InGaZnO4 (amorphous, quench rate = 3 K/ps), O atom (neighbours Ga at 1.77 Å (which has 3 O), Zn at 1.96 Å (4 O), In at 2.19 Å (5 O); 3.48 Å from the defect) at an O vacancy (charge +2; the missing O was bonded to 1 Ga and 2 Zn; nearest metals Zn at 2.2 Å, Ga at 2.7 Å, Zn at 2.8 Å, Zn at 3.0 Å and Ga at 3.5 Å); r²SCAN ΔSCF (remark: not checked against measurements; a learned potential made the glass; includes a lasting rearrangement of the glass; without the cell's charged background, about 0.2 eV higher per unit of positive charge); ΔBE(O 1s) relative to the O mean in the defect-free film 0.61 eV
free-standing (010) slab of monoclinic (P21/c) HfO2 with 5 cation layers, uncovered surfaces; r²SCAN on r²SCAN+rVV10 geometries (remark: not checked against measurements); surface formation energy (mean of both faces) 1.57 J/m^2; energy with respect to the bulk monoclinic (P21/c) phase 515.9 meV per cation; magnitude of the vacuum potential step across the slab 0.00 eV
amorphous ternary oxide containing indium and zinc in a mole ratio of 1 to 1, O atom (bonded to 2 In and 1 Zn; to 3 In and 1 Zn without the defect; 3.34 Å from the defect) at interstitial H (charge -1; as a hydroxyl; nearest metals Zn at 2.3 Å, Zn at 2.5 Å, In at 2.8 Å, Zn at 3.3 Å and In at 3.3 Å); r2SCAN meta-GGA (remark: such values missed their lab check; a learned potential made the glass; it may ionize in a larger cell; metals trap two of the electrons, and in HSE06 such forms are almost never as stable as charge +1); C_Q (e²qQ/h) of ¹⁷O 3.94 MHz; quadrupolar asymmetry 0.18
gaseous YH(NHMe)2, name: hydridobis(methylamido)yttrium; G0W0@ωB97X-D3(BJ)//ωB97X-D3(BJ) (remark: not checked against measurements); BE of occupied level 7 (levels counted from the highest, degeneracies grouped) 15.4 eV; BE of occupied level 8 (levels counted from the highest, degeneracies grouped) 15.8 eV; BE of occupied level 9 (levels counted from the highest, degeneracies grouped) 21.0 eV; BE of occupied level 10 (levels counted from the highest, degeneracies grouped) 26.0 eV; BE of occupied level 11 (levels counted from the highest, degeneracies grouped) 31.8 eV
rearranged fluorinated hex-La2O3(0001) carrying F and 6.7 adsorbed HF per nm², removal of one surface atom as H2O(g), surface unit cell of 1.20 nm²; rev-vdW-DF2//r²SCAN+rVV10 (remark: not checked against measurements; a rebuilt layer, which a real surface needn't reach; an upper bound); E_rem, lowest value among the sites found, any ligands sourced from the surface 0.86 eV
Al3Hf (space group I4/mmm), freestanding 0.66 nm thick membrane with (001) surface orientation, made, D0₂₂ structure, 3 atomic layers, Al-terminated on both faces, 300 K, current along [010]; PBEsol + non-self-consistent spin-orbit coupling on rescaled r²SCAN geometries (remark: not checked against measurements); width-normalized ballistic conductance 4.97 G₀/nm; ballistic conductance per unit area 0.580 ×10¹⁵ S/m²; ballistic G/A as a fraction of the bulk value 1.13; σ/σ_bulk (same constant τ) 0.905
pristine Ti(0001), ordered monolayer of the carboxylic acid C7H6O2 (R-COOH → RCOO* + ½ H2, R = phenyl), packing density 4.49 molecules/nm², 2 per supercell; BEEF-vdW on rev-vdW-DF2 geometries (remark: not checked against measurements; r2SCAN+rVV10's magnetism here may be an artefact); φ (uncoated substrate) 4.53 eV
chromium-doped o-HfO2 (Pbcn), dopant content 12.5% of cation sites, compensating oxygen-vacancy content 3.12% of oxygen sites, zero external stress, random alloy modelled by one Hf28Cr4O62 SQS; r²SCAN+rVV10; volume per cation 35.63 Å^3; net cell spin moment with initial moments aligned parallel 12 μ_B
amorphous In-Ga-Zn oxide (In:Ga:Zn = 1:4:1), Zn atom (bonded to 4 O; 3.17 Å from the defect) at an O vacancy holding two H (charge 0; as two H on metals; the missing O was bonded to 1 In, 1 Ga and 1 Zn; nearest metals Zn at 2.1 Å, Ga at 2.2 Å, In at 2.6 Å, Ga at 2.8 Å and Zn at 3.1 Å); HSE06 on r²SCAN geometries (remark: such values missed their lab check; a learned potential made the glass); ⁶⁷Zn NMR quadrupolar coupling parameter C_Q 31.2 MHz
polar Pca2₁ phase of HfO2 with 6.25 cat.% La and H on 3.12% of anion sites, σ = 0, one Hf30La2O62H2 SQS supercell, coherent polarization reversal with polar/spacer layer exchange; DFT (PBEsol) (remark: not checked against measurements); ferroelectric switching barrier 90.4 meV per formula unit; ΔE between final and initial polarization states, E_final − E_initial, with dopants kept on their original sites 32.9 meV per formula unit; switched charge density along c divided by two (Ps) 50.4 μC cm⁻²
amorphous ternary oxide containing indium and zinc in a mole ratio of 2 to 1, In atom (bonded to 6 O at 2.03 to 2.59 Å), quenched structure 4, no defects; HSE06 on r²SCAN geometries (remark: such values missed their lab check, which had only other elements; a learned potential made the glass); quadrupole coupling constant C_Q of ¹¹⁵In -369 MHz
Ru(0001) with 1 ML of H in fcc sites, C atom (bonded to 3 H and N; one of 3 alike) of intact adsorbed AlH3(NMe3), surface coverage 0.99 nm⁻²; PBEsol ΔSCF on r²SCAN+rVV10 geometries (remark: not checked against measurements; the hole is probably overscreened in this small cell; a charge-transfer final state, so the main line may lie higher); core-level C 1s binding-energy shift (relative to C bonded to 3 H and N in gaseous AlH3(NMe3), after adding the adsorbate-free surface's work function) -0.13 eV
Cl-substituted 2H-WSe2 (P63/mmc, 1.56% of Se replaced, N_Cl = 5.0×10²⁰ cm⁻³), layered bulk, neutral dopants in a periodic supercell, undoped r2SCAN+rVV10 lattice parameters, without SOC; r²SCAN on r²SCAN+rVV10 geometries (remark: not checked against measurements); ΔE_VBM (doped minus undoped, host cores aligned) -0.022 eV; unfolded spectral weight of the valence band maximum 99 %; Cl contribution to the valence band maximum 0.1 %; EC(doped) − EC(undoped) with the host cores aligned -0.056 eV; unfolded spectral weight of the conduction band minimum 93 %; percentage contribution of chlorine to the conduction band minimum (CBM) 2.1 %
bare zinc-blende ZnS(110), Br atom (bonded to Zn of the surface; accepting an H bond from S) of reacted HBr (split into Br (on Zn) and H (on S)), surface coverage 0.82 nm⁻²; HSE06 ΔSCF on r²SCAN+rVV10 geometries (remark: not checked against measurements; other products may be lower); Br 3d5/2 XPS chemical shift referenced to the Br atom bonded to H in the free HBr molecule -3.79 eV
interstitially incorporated Sb in amorphous Zr41Si11N48, seeded in the largest open-volume sites and relaxed, site-averaged; r2SCAN meta-GGA (remark: a learned potential made the glass); net Bader charge on Sb in the relaxed resting position -0.96 e; V_Bader(Sb) at the energy minimum 29.5 Å^3; μ(Sb) at the equilibrium site 0 μ_B; separation of the antimony atom from its closest neighbor in the relaxed state 2.64 angstrom
Langmuir–Hinshelwood step MoF5* + Al* → MoF4* + AlF* on the (110) surface of Mo precovered with 14.3 Al per nm², 1.12 nm² surface supercell; harmonic transition-state theory on rev-vdW-DF2 (remark: this method missed its lab check on clean surfaces' barriers; an adsorbed state may be short-lived; it may split as it lands; may be too fast, as any rise to the separated fragments isn't counted); log10 of the forward reaction rate per site in s⁻¹ at unit coverages and 200 °C 7.7; log10 of the forward reaction rate per site in s⁻¹ at unit coverages and 300 °C 8.7; log10 of the forward reaction rate per site in s⁻¹ at unit coverages and 400 °C 9.4
amorphous In-Ga-Zn-O (In:Ga:Zn = 1:1:2), O atom (of a hydroxyl; neighbours Zn at 2.09 Å (which has 4 O), In at 2.16 Å (6 O), In at 2.32 Å (5 O); H at 0.995 Å; 1.0 Å from the defect) at interstitial H (charge +1; as a hydroxyl; nearest metals Zn at 2.5 Å, Zn at 2.5 Å, In at 2.7 Å, In at 2.7 Å and In at 2.7 Å); HSE06 on r²SCAN geometries (remark: such values missed their lab check; a learned potential made the glass; includes a lasting rearrangement of the glass); C_Q (e²qQ/h) of ¹⁷O -4.43 MHz; quadrupolar asymmetry 0.61
non-polar orthorhombic (Pbcn) HfO2 with Sn on 6.25% of the cation sites, clamped to the polar phase's (001) plane at 0% biaxial strain, in its own lowest orientation, one quasi-random Hf30Sn2O64 cell; DFT (PBEsol) (remark: not checked against measurements); relative energy with respect to the ferroelectric Pca2_1 film 58.7 meV per formula unit
aqueous H3O⁺-assisted hydrolysis of the B-N bond of the B(NH2)2-NHB(NH2)2 cluster, a model of boron nitride, 1 M etchant, 3 more waters treated explicitly, associative channel; PBE0-D3(BJ)/SMD//B3LYP-D4 (remark: this method missed its lab check; the change with temperature is unreliable; probably overstates the barrier, as another protonated group would leave first); common logarithm of the transition-state theory (TST) rate per bond per second in 1 molar etchant at 80 °C 5.2; common logarithm of the transition-state theory (TST) rate per bond per second in 1 molar etchant at 160 °C 6.7
MgO (magnesium oxide) (space group Fm-3m), Mn_Mg defect, neutral defect with 5 unpaired electrons; r²SCAN + T-matrix (remark: not checked against measurements; leaves out scattering by the defect's spin or reorientation); lowest phonon scattering resonance frequency (sharp or broad) from phase-shift analysis 6.2 THz
interstitial H in amorphous Ga-Zn oxide (Ga:Zn = 1:1), mean over 7 sites with 1 Ga + 1 Zn around the site; HSE06 hybrid DFT (remark: a learned potential made the glass; probably too shallow; leaves out levels buried in the valence band); EKS − E_CBM for the occupied H level, q = -1 -2.45 eV
H_i in a-In-Ga-Sn-O (In:Ga:Sn = 4:1:1), realization no. 6 of the 155-atom cell, electron chemical potential at the CBM, atomic reference ½H2; HISS (remark: a learned potential made the glass; the activation energy is too high, to judge by measurements on In-Ga-Zn oxides); combined formation (lowest) and long-range migration energy, E_f + Eb, in the +1 charge state 0.16 eV
transition state for the gas-phase ligand-exchange reaction SnH2(CH3)2 + BH3 → SnH3(CH3) + BH2CH3, reaction path with 2S+1 = 1; ωB97X-D3(BJ); r(B–C) for the bond being formed 2.01 angstrom; forming-bond B-C Mayer BO 0.46
bare α-Al2O3(1-102), ordered monolayer of the carboxylic acid C9H18O2 (R-COOH → RCOO* + H*, R = octyl, H* on a surface anion), 2.74 molecules per nm², 2 per cell; BEEF-vdW on rev-vdW-DF2 geometries (remark: this kind of calculation missed its lab check; such changes were mostly too negative); coating-induced work function change Δφ from the vacuum level shift under flat-band conditions -0.93 eV
SiCl2I/Ti5Si3(0001) with mixed Si/Ti termination; rev-vdW-DF2 (remark: this method missed its lab check; the program warned about an electronic state); formation energy with HCl(g), SiH4(g), HI(g) and H2(g) as reference species -5.26 eV
polar o-Hf0.25Zr0.75O2 with 6.25% of the cations replaced by Y and 1.56% of the O sites left vacant as compensation, zero external stress, single Zr23Hf7Y2O63 SQS cell, concerted ferroelectric switching by O migration across the cation layers via Pbcm; HSE06 on r²SCAN+rVV10 geometries; theoretical band gap Eg (at the transition state) 4.83 eV
clean β-Si3N4(10-10) slab, surface N atom (bonded to 3 Si; 2.0 Å below the adsorbate-free surface's top heavy atom; N-Si 1.74 to 1.77 Å; one of 2 alike) beside reacted SiH4 (split into SiH3 (on N) and H (on Si)), surface coverage 0.76 nm⁻²; r²SCAN ΔSCF on r²SCAN+rVV10 geometries (remark: its lab check passed, but had no case like this; other products may be lower); N 1s BE (vs. E_vac of the adsorbate-free surface, one-point calibration to experiment) 403.25 eV; binding energy offset of the nitrogen 1s photoemission peak from the substrate's own peak -0.26 eV; initial-state component of the N 1s binding energy shift with respect to the substrate line -0.11 eV; final-state (screening) contribution to the N 1s binding energy shift from the substrate line -0.15 eV
polar o-HfO2 with 3.12% of the cations replaced by Be and 1.56% of the O sites left vacant as compensation, film orientation (111), biaxial strain +2%, one Hf31BeO63 SQS, switching path: uniform, via tetragonal; r2SCAN meta-GGA (remark: not checked against measurements; the tetragonal structure is distorted); ferroelectric switching barrier 52.3 meV per formula unit; ΔE between final and initial polarization states, E_final − E_initial, with dopants kept on their original sites 15.8 meV per formula unit; switched charge density along c divided by two (Ps) 41.5 μC cm⁻²
α-cristobalite SiO2(101) with 4.9 single silanols per nm², Zr atom (in C6H18N3O3Zr; bonded to 3 N, and to 2 O of the surface) of the adsorbed product of the step O-Zr(NMe2)3* + O3 → O-Zr(NMe2)2(NMeCH2-OOOH)* (earlier: Zr(NMe2)4 binds at O-H and loses NMe2 as HNMe2), coverage 0.61 per nm²; HSE06 ΔSCF on r²SCAN+rVV10 geometries (remark: its lab check passed, but had no case like this; its calibration, in a metal, may not carry over; the product may have lower forms; less sure for a transition metal in a compound); Zr 3d5/2 BE (vs. E_vac of the adsorbate-free surface, one-point calibration to experiment) 186.47 eV
surface reaction SiH2Cl2* → SiH2Cl* + Cl* over NiSi(111) (Ni/Si termination) at a Me-amd coverage of 1.9 per nm², 1.54 nm² cell, Me-amd: N,N'-dimethylacetamidinate; RPBE//rev-vdW-DF2 (remark: the search may have missed a lower arrangement of the layer; getting through the layer probably has a higher barrier; an earlier saddle may be higher); apparent activation energy relative to the gas-phase reactant 0.55 eV
wurtzite Al0.67Sc0.33N(0001) film sandwiched between Ti-terminated TiN(111) electrodes under short-circuit conditions, 8 cation planes thick, ordered alloy with zigzag chains of the rarer cation, rock-salt TiN strained to fit the film, abrupt single-domain model, with Al in place of all the outermost cations at its top interface, at the top electrode; PBEsol on r²SCAN+rVV10 geometries (remark: the same calculation in r2SCAN+rVV10 missed its lab check; the electrode is strained by up to 5.6%; includes any change in the interface's bonding); ΔφBn on switching P from pointing toward the electrode to pointing away from it -0.89 eV
amorphous In-Ga-Zn-O (In:Ga:Zn = 5:1:3), O atom (bonded to 2 In, 1 Ga and 1 Zn; 3.40 Å from the defect) at interstitial H (charge +1; as a hydroxyl; nearest metals Zn at 2.4 Å, Zn at 2.5 Å, Zn at 2.5 Å, In at 2.6 Å and In at 2.7 Å); HSE06 on r²SCAN geometries (remark: such values missed their lab check; a learned potential made the glass; the structure isn't a minimum in HSE06; includes a lasting rearrangement of the glass); C_Q (e²qQ/h) of ¹⁷O 2.75 MHz